Crystal & Space group & Case & Theory & Specific surface energy [J/m^2] \\
\hline
Co$_4$Ti$_5$W (101) & P4/mmm & 11.8 Å thin film & EAM (force field) & 1.99 \\